DFT results

| formula | space group | method | result |
|---|---|---|---|
| Ti₂WO₇ | #4 | r2SCAN+rVV10 | calculated density 5.25 g/cc; formation energy ΔE_cp relative to the most competing phases 42 meV per atom; energy of cohesion 6.74 eV/atom |
| Re₃HSe₄ | #2 | r2SCAN+rVV10 | calculated density 8.99 g/cc; formation energy ΔE_cp relative to the most competing phases -12 meV per atom; energy of cohesion 5.00 eV/atom |
| ZrTaN₃ | #73 | DFT-r2SCAN | calculated density 8.49 g/cc; formation energy ΔE_cp relative to the most competing phases -20 meV per atom; energy of cohesion 7.14 eV/atom |
| Y₄Co₃Ni | #9 | DFT-r2SCAN | calculated density 5.93 g/cc; formation energy ΔE_cp relative to the most competing phases 38 meV per atom; energy of cohesion 4.56 eV/atom; DOS at the Fermi level 0.46 per eV per atom |
| Ag₂Bi₂O₃ | #6 | r2SCAN+rVV10 | calculated density 9.17 g/cc; formation energy ΔE_cp relative to the most competing phases 73 meV per atom; energy of cohesion 3.74 eV/atom |
| CoTi₂Te₅ | #2 | r2SCAN+rVV10 | calculated density 6.66 g/cc; formation energy ΔE_cp relative to the most competing phases 64 meV per atom; energy of cohesion 4.01 eV/atom; DOS at the Fermi level 0.39 per eV per atom |
| ordered K₀.₅Li₁.₅TiF₆ | #167 | DFT-r2SCAN | calculated density 2.28 g/cc; formation energy ΔE_cp relative to the most competing phases 28 meV per atom; energy of cohesion 4.90 eV/atom |
| ordered Ba₀.₄Sr₀.₆O | #166 | DFT-r2SCAN | calculated density 5.56 g/cc; formation energy ΔE_cp relative to the most competing phases 13 meV per atom; energy of cohesion 5.24 eV/atom |